Computed values

1. Suzuki-type MgNa6Cl8: r2SCAN, at 300 K with vibrations vibrationally corrected r²SCAN volume at 300 K 23.93 A^3/atom